{"compound": "Y4P3Se", "space_group": "I4/mmm, tetragonal", "method": "r2SCAN", "Y–P nearest-neighbor distance [Å]": 2.76, "Y–Se nearest-neighbor distance [Å]": 2.85}